Computed values

crystal; symmetry; theory; result
Eu3Ge5Mg5; Pnma, no. 62; r2SCAN; "net magnetization 0.83 T; degree of spin polarisation at the Fermi energy 59 %"
AlCa6Zn2; Immm, no. 71; r2SCAN; "(ρλ)_max (worst transport axis) 47.2 ×10⁻¹⁶ Ω m²; degree of spin polarization of the current 17 %"
CuFeNi4; Pmmm, no. 47; r2SCAN; "(ρλ)_max (worst transport axis) 11.5 ×10⁻¹⁶ Ω m²; degree of spin polarization of the current 67 %"
C8H8DyNO9; P-1, no. 2; r²SCAN+rVV10 shifted to the HSE06 gap; "static refractive index n(0) 1.71; high-frequency dielectric constant ε∞ 2.93; n(589 nm) 1.75; birefringence in the long-wavelength limit 0.297; birefringence at 589 nm 0.346; Abbe number 22"
Sr6NiRh; C2/m; r²SCAN+rVV10; "d ln M/d ln V 3.63; bulk modulus 16.9 GPa"
delta′-NTi2; -; r2SCAN; electronic density of states at the Fermi level N(EF) 0.41 per eV per atom
Al4FeIr2; R-3m, no. 166; r2SCAN; "N(EF) including spin-orbit coupling 0.37 per eV per atom; cohesive energy per atom with spin-orbit coupling (SOC) 5.27 eV per atom"
MoMnRh6; P4/mmm; r2SCAN; "Mo 4d PDOS per atom integrated over occupied states 5.0; centre of gravity of the occupied Mo 4d states with respect to the Fermi energy -3.25 eV; Mn 3d PDOS per atom integrated over occupied states 5.5; centre of gravity of the occupied Mn 3d states with respect to the Fermi energy -2.90 eV; Rh 4d PDOS per atom integrated over occupied states 8.2; centre of gravity of the occupied Rh 4d states with respect to the Fermi energy -2.98 eV"